First-principles data

r2SCAN+rVV10 gives Au3MnTe4 (P-43m) a manganese 3d occupation number per atom of 5.4, a mean energy of the filled manganese 3d states measured from the Fermi level of -3.26 eV, a gold 5d occupation number per atom of 9.6, a mean energy of the filled gold 5d states measured from the Fermi level of -4.61 eV, a tellurium 5s occupation number per atom of 1.9 and a mean energy of the filled tellurium 5s states measured from the Fermi level of -11.43 eV.
DFT-r2SCAN predicts that ZrRuRhAl (F-43m) has an aluminum 3p occupation number per atom of 2.2 and a mean energy of the filled aluminum 3p states measured from the Fermi level of -3.56 eV.
r2SCAN+rVV10 gives SnIn4S4 (Pa-3) an indium 5s occupation number per atom of 1.0, a band center ε_5s − E_VBM of occupied In states of -5.07 eV, an indium 5p occupation number per atom of 1.6, a tin 5s occupation number per atom of 1.3, a band center ε_5s − E_VBM of occupied Sn states of -6.60 eV and a tin 5p occupation number per atom of 2.8.
DFT-r2SCAN predicts that GaAuV4C2 (P-6m2) has a gallium 4p occupation number per atom of 2.3, a mean energy of the filled gallium 4p states measured from the Fermi level of -3.49 eV, a carbon 2p occupation number per atom of 3.3 and a mean energy of the filled carbon 2p states measured from the Fermi level of -4.68 eV.
DFT-r2SCAN gives RhCu6Zn (P-6m2) a rhodium 4d occupation number per atom of 8.7, a mean energy of the filled rhodium 4d states measured from the Fermi level of -2.24 eV, a copper 3d occupation number per atom of 9.8, a mean energy of the filled copper 3d states measured from the Fermi level of -2.92 eV, a zinc 3d occupation number per atom of 10 and a mean energy of the filled zinc 3d states measured from the Fermi level of -7.64 eV.
DFT-r2SCAN predicts that Mo2Er2C3 (C2/m) has an erbium 5d occupation number per atom of 2.0, a molybdenum 4d occupation number per atom of 5.0, a mean energy of the filled molybdenum 4d states measured from the Fermi level of -3.37 eV, a carbon 2p occupation number per atom of 3.2 and a mean energy of the filled carbon 2p states measured from the Fermi level of -3.71 eV.
r2SCAN+rVV10 gives Tl3Br7Cl (Cm) a thallium 6s occupation number per atom of 1.3, a band center ε_6s − E_VBM of occupied Tl states of -6.21 eV, a thallium 6p occupation number per atom of 1.3, a bromine 4p occupation number per atom of 5.2, a band center ε_4p − E_VBM of occupied Br states of -2.42 eV and a chlorine 3p occupation number per atom of 5.3.
DFT-r2SCAN gives Rh3La2As (R-3m) an arsenic 4s occupation number per atom of 1.5, a mean energy of the filled arsenic 4s states measured from the Fermi level of -12.10 eV, an arsenic 4p occupation number per atom of 3.5 and a mean energy of the filled arsenic 4p states measured from the Fermi level of -4.45 eV.
DFT-r2SCAN predicts that SnCrKS4 (Pm) has a tin 5p occupation number per atom of 2.0, a sulfur 3p occupation number per atom of 4.7 and a band center ε_3p − E_VBM of occupied S states of -2.12 eV.
r2SCAN+U+rVV10 gives CoTl3Cl5 (I4/mcm) a thallium 6s occupation number per atom of 1.9, a band center ε_6s − E_VBM of occupied Tl states of -3.22 eV, a thallium 6p occupation number per atom of 0.8, a cobalt 3d occupation number per atom of 7.2, a band center ε_3d − E_VBM of occupied Co states of -3.46 eV and a chlorine 3p occupation number per atom of 5.5.
DFT-r2SCAN predicts that PaPb2K3O6 (P-3m1) has a potassium 3p occupation number per atom of 6.0, a band center ε_3p − E_VBM of occupied K states of -12.43 eV, a lead 6s occupation number per atom of 1.6, a band center ε_6s − E_VBM of occupied Pb states of -6.01 eV, a lead 6p occupation number per atom of 1.3 and a band center ε_6p − E_VBM of occupied Pb states of -2.11 eV.
DFT-r2SCAN gives IrMg6 (Cmcm) an iridium 5d occupation number per atom of 8.8 and a mean energy of the filled iridium 5d states measured from the Fermi level of -2.29 eV.
r2SCAN+rVV10 predicts that Na2Pa2HfSe6 (C2/m) has a protactinium 6d occupation number per atom of 2.6, a protactinium 5f occupation number per atom of 1.8, a mean energy of the filled protactinium 5f states measured from the Fermi level of -1.19 eV, a hafnium 5d occupation number per atom of 2.8, a selenium 4p occupation number per atom of 4.5 and a mean energy of the filled selenium 4p states measured from the Fermi level of -3.79 eV.
r2SCAN+U gives MnVO4 (Cm) a manganese 3d occupation number per atom of 4.9, a band center ε_3d − E_VBM of occupied Mn states of -3.92 eV, a vanadium 3d occupation number per atom of 2.8, a band center ε_3d − E_VBM of occupied V states of -4.58 eV, an oxygen 2p occupation number per atom of 4.9 and a band center ε_2p − E_VBM of occupied O states of -3.81 eV.
r2SCAN+rVV10 gives NaInThBr6 (P-31c) an indium 5s occupation number per atom of 1.9, a band center ε_5s − E_VBM of occupied In states of -2.29 eV, an indium 5p occupation number per atom of 0.8, a thorium 6d occupation number per atom of 2.1, a thorium 5f occupation number per atom of 0.6 and a band center ε_5f − E_VBM of occupied Th states of -2.14 eV.
DFT-r2SCAN gives InBiCa2O6 (P21/c) a bismuth 6s occupation number per atom of 1.0, a band center ε_6s − E_VBM of occupied Bi states of -8.20 eV, a bismuth 6p occupation number per atom of 1.1, a band center ε_6p − E_VBM of occupied Bi states of -3.50 eV, an indium 5s occupation number per atom of 0.6 and a band center ε_5s − E_VBM of occupied In states of -5.08 eV.
DFT-r2SCAN predicts that YGaGe (P3m1) has a germanium 4s occupation number per atom of 1.2, a mean energy of the filled germanium 4s states measured from the Fermi level of -9.70 eV, a germanium 4p occupation number per atom of 2.9 and a mean energy of the filled germanium 4p states measured from the Fermi level of -3.83 eV.
DFT-r2SCAN predicts that SrAg3Al (Cmcm) has a silver 4d occupation number per atom of 9.8, a mean energy of the filled silver 4d states measured from the Fermi level of -5.13 eV, an aluminum 3p occupation number per atom of 2.8 and a mean energy of the filled aluminum 3p states measured from the Fermi level of -3.06 eV.
r2SCAN+rVV10 gives In4CsCl5 (C2/m) a cesium 5p occupation number per atom of 6.0, a band center ε_5p − E_VBM of occupied Cs states of -8.25 eV, an indium 5s occupation number per atom of 1.9, a band center ε_5s − E_VBM of occupied In states of -2.62 eV, an indium 5p occupation number per atom of 0.8 and a chlorine 3p occupation number per atom of 5.5.
DFT-r2SCAN predicts that In16Ni3Y4 (P4/mmm) has an indium 5p occupation number per atom of 2.1 and a mean energy of the filled indium 5p states measured from the Fermi level of -3.49 eV.
DFT-r2SCAN gives Al2Pt2Ti (Pmmn) a titanium 3d occupation number per atom of 2.8, a mean energy of the filled titanium 3d states measured from the Fermi level of -2.51 eV, a platinum 5d occupation number per atom of 9.0, a mean energy of the filled platinum 5d states measured from the Fermi level of -4.34 eV, an aluminum 3p occupation number per atom of 2.3 and a mean energy of the filled aluminum 3p states measured from the Fermi level of -3.65 eV.
DFT-r2SCAN gives ZnCuPt2Sc2 (Ibam) a zinc 3d occupation number per atom of 10 and a mean energy of the filled zinc 3d states measured from the Fermi level of -7.66 eV.
r2SCAN+U+rVV10 predicts that CsK2MnBr5 (I4/mcm) has a cesium 5p occupation number per atom of 6.0, a band center ε_5p − E_VBM of occupied Cs states of -6.78 eV, a potassium 3p occupation number per atom of 6.0, a band center ε_3p − E_VBM of occupied K states of -12.35 eV, a manganese 3d occupation number per atom of 5.2 and a band center ε_3d − E_VBM of occupied Mn states of -3.16 eV.
r2SCAN+rVV10 gives C9H19Cl2N3O5Pt (P-1) a carbon 2p occupation number per atom of 2.6, a band center ε_2p − E_VBM of occupied C states of -4.51 eV, an oxygen 2p occupation number per atom of 4.7, a band center ε_2p − E_VBM of occupied O states of -3.09 eV, a chlorine 3p occupation number per atom of 5.4 and a band center ε_3p − E_VBM of occupied Cl states of -1.71 eV.